Crystal, Symmetry, Case, Theory, Result
Fe5B6, #65, -, DFT (r2SCAN), magnetic moment per atom 0.8 μB/atom
SrPbO2, #11, -, hybrid DFT (HSE06), theoretical bandgap energy 3.2 eV
Zr4CuO2, Cmcm, -, DFT (r2SCAN), formation energy from the elements -1.7 eV atom⁻¹
La5RhGa2, #55, -, "r2SCAN, harmonic", "minimum optical phonon frequency at q = 0 (r2SCAN, imaginary given as negative) 24 1/cm; max. phonon frequency at q = 0 (r2SCAN, without NAC) 133 1/cm; r2SCAN minimum phonon frequency ω_min over cell-doubling modes (< 0 if imaginary) -5 1/cm; highest phonon frequency calculated with r2SCAN 136 1/cm"
PrNi2Bi2, #129, "(113) face, spin-unpolarized", DFT (r2SCAN), surface energy γ 0.8 J m⁻²
HfIrCu, #74, (010) face, DFT (r2SCAN), WF 4.0 eV
TiSe5, Cmcm, -, r2SCAN+D4, formation energy from the elements -0.6 eV atom⁻¹
NbCoB3, #63, "(010) face, spin-unpolarized", DFT (r2SCAN), surface energy γ 2.6 J m⁻²